Simulation summary

When lanthanum diffusion by exchange with a vacancy in diniobium nitride in P-31m (substitutional on the Nb site, paired with V_Nb) is calculated with r2SCAN meta-GGA (remark: not checked against measurements; activation energies built on it missed their lab check), the migration barrier (within the (001) plane) is 3.93 eV, the upper bound on the migration barrier (in all three dimensions) is 4.24 eV and the top of the highest hop in which the guest moves (above the lowest guest-vacancy pair) is 3.93 eV. We ran optB86b-vdW on r²SCAN geometries on substitutional osmium on the titanium site in titanium nitride in Fm-3m (remark: not checked against measurements) and found that its solution energy (against bulk Os and bulk Ti) is 5.83 eV. We ran r2SCAN meta-GGA on Zr on Si's site next to a vacancy of O in α-quartz SiO2 in P3221 (net spin 0 μB at charge 0 and 1 μB at charge -1) (remark: such energies were too low in their lab check) and found that its vertical photoionization energy (electron release from charge -1) is 1.81 eV and its vertical emission energy if radiative (hole capture at charge -1) is 4.80 eV. We ran optB88-vdW on rev-vdW-DF2 geometries on an ordered monolayer of the phosphonic acid C4H11O3P (R-PO(OH)2 → RPO3* + H2, R = butyl) on bare Ta(110) surface (2-molecule cell, 3.72 molecules/nm²) (remark: not checked against measurements) and found that its reaction energy per molecule (from the uncoated surface and the gas, negative if favourable) is -4.57 eV. We ran PBE0-D3(BJ)/SMD//B3LYP-D4 on the Ge–H bond of the SiGe model cluster Ge(SiH3)3–H oxidized by aqueous H2O2 in the presence of HCl (3 extra explicit H2O, preassociated etchant at 1 mol/L, concerted oxidation) (remark: this method missed its lab check; the change with temperature is unreliable; ωB97M-V's barriers for Ge and SiGe are far above those from measured etch rates) and found that its log10 of the Eyring rate per bond in s⁻¹ (80 °C, 1 mol/L of preassociated etchant) is -4.0. We ran HSE06 hybrid DFT on N_Si in the vicinity of the SiO2/Si(001) interface (1.5 Å into the Si from interface 2, at a site bonded to 2 O + 2 Si, Fermi level at the VBM of Si, against N2 molecules and Si) (remark: one site in one model; includes a wider rearrangement of the stack; its rebonding leaves an atom further out short of a bond; not checked against measurements) and found that its formation energy (charge +1) is 2.38 eV and its formation energy (charge 0) is 2.30 eV. When the reaction Ru(Me-amd)* → Ru(CH3NC(CH3)NCH2)* + H* on Al/Ru-terminated RuAl(110) (Me-amd: N,N'-dimethylacetamidinate) is calculated with optB88-vdW//rev-vdW-DF2 (remark: this method puts whole depositions too far uphill), the reaction energy (each species adsorbed separately) is -0.26 eV. When an O atom (bonded to 2 Ga and 1 Zn; 2.40 Å from the defect) at an O vacancy holding one H (charge +1; as H on metal; the missing O was bonded to 1 Ga and 3 Zn; nearest metals Ga at 1.7 Å, Zn at 2.0 Å, Zn at 2.1 Å, Zn at 2.6 Å and Zn at 3.4 Å) in amorphous In-Ga-Zn-O (In:Ga:Zn = 1:3:6) is calculated with r2SCAN meta-GGA (remark: such values missed their lab check; a learned potential made the glass), the quadrupole coupling C_Q of ¹⁷O is 4.59 MHz and the field-gradient asymmetry η is 0.79. We ran HSE06 on r²SCAN geometries on a Zn atom (neighbours O at 1.90, 1.95 and 2.04 Å; nearest metal Ga at 2.68 Å; 2.38 Å from the defect) at an O vacancy (charge +1; the missing O was bonded to 2 Ga and 1 Zn; nearest metals Ga at 1.6 Å, Ga at 2.0 Å, Zn at 2.4 Å, Zn at 3.1 Å and Zn at 3.2 Å) in a-Ga-Zn-O (cation ratio Ga:Zn = 1:1) (remark: not checked against measurements; a learned potential made the glass; the isotropic part lacks core polarization; this form is never the stable one in HSE06) and found that its isotropic ⁶⁷Zn hyperfine coupling is 145 MHz, its principal ⁶⁷Zn hyperfine value (smallest in size) is 132 MHz, its principal ⁶⁷Zn hyperfine value (middle in size) is 135 MHz and its principal ⁶⁷Zn hyperfine value (largest in size) is 169 MHz. We ran PBEsol ΔSCF on HSE06 geometries on an O atom (bonded to 3 Al at 1.83 to 2.06 Å and 1 Sn at 2.18 Å; bonded to the added Sn; 2.0 Å into the amorphous Al2O3 from the interface) at Sn on Ga's site with added H (charge +2; 0.6 Å into the amorphous InGa3Zn2O8 from the interface) in a stack of a-Al2O3/a-InGa3Zn2O8 stack (remark: atoms' shifts narrowly missed their lab check; one small model of the interface; includes a wider rearrangement of the stack; an unsure alignment) and found that its core-level O 1s binding-energy shift (relative to the same atom without the defect) is 0.64 eV, its initial-state part of the O 1s shift (relative to the same atom without the defect) is 1.13 eV and its final-state (screening) part of the O 1s shift (relative to the same atom without the defect) is -0.49 eV. When a w-AlN(0001) capacitor (Pt(111) electrodes, shorted, V = 0) (8 cation planes thick, fcc Pt strained to fit the film, abrupt single-domain model, with 1/3 H added for each outermost cation at its top interface, polarized toward the top interface, planes counted from the interface that the polarization points away from) is calculated with r²SCAN+rVV10 (remark: not checked against measurements; an electrode reconstructed), the mean cation Bader charge in cation plane 1 is 2.40 e, the mean cation Bader charge in cation plane 2 is 2.40 e, the mean cation Bader charge in cation plane 3 is 2.40 e, the mean cation Bader charge in cation plane 4 is 2.40 e, the mean cation Bader charge in cation plane 5 is 2.40 e and the mean cation Bader charge in cation plane 6 is 2.40 e. We ran rev-vdW-DF2 on the reaction 3 MoO2Cl2(g) + (CH3)3CNH2(g) → MoN(s) + 2 MoOCl3(g) + 4 CO(g) + 11/2 H2(g) (remark: this method missed its lab check, putting depositions too far uphill) and found that its electronic reaction energy is 8.78 eV, its reaction free energy with each gas at 1 bar (200 °C) is 2.43 eV, its reaction free energy with each gas at 1 bar (300 °C) is 1.39 eV and its reaction free energy with each gas at 1 bar (400 °C) is 0.33 eV.